- AgCu3Ni (Imm2), biaxially strained by +3% in the (001) plane, cell otherwise fixed: EAM (force field) strain energy E_s 19.09 meV atom⁻¹, mean biaxial stress (tension positive) 7.298 GPa